Calculated properties

Q: What does SevenNet-0 (machine-learned potential) give for ordered Mg₀.₂₅Zn₀.₇₅O (Cc)?
A: The ΔE relative to the Cm ordered structure (42% unlike pairs) is 0.392 meV atom⁻¹.

Task: estimate the PET-OMAD-S (machine-learned potential) result for ordered Al₀.₂₅Ga₀.₇₅N (Pm).
Answer: ΔE relative to the Cm ordered structure (42% unlike pairs) -0.353 meV atom⁻¹

Q: What does PBE0 give for In3AlSb4 (Cm) (Cm order with 38% unlike pairs) (remark: doubtful: it includes the strain energy of another functional's geometry)?
A: The ΔE relative to the Cm ordered structure (42% unlike pairs) is 0.088 meV atom⁻¹.

Q: What does HSE06 hybrid DFT give for In3GaN4 (Cm) (Cm order with 46% unlike pairs) (remark: doubtful: it includes the strain energy of another functional's geometry)?
A: The ΔE relative to the Cm ordered structure (42% unlike pairs) is -12.88 meV atom⁻¹.

Task: estimate the HSE06 hybrid DFT result for ordered Ga₀.₂₅Al₀.₇₅As (Pm) (remark: doubtful: it includes the strain energy of another functional's geometry).
Answer: ΔE relative to the Cm ordered structure (42% unlike pairs) 0.060 meV atom⁻¹

Task: estimate the PET-OMat-S (machine-learned potential) result for ordered In₀.₇₅Al₀.₂₅As (Pm).
Answer: ΔE relative to the Cm ordered structure (42% unlike pairs) 5.147 meV atom⁻¹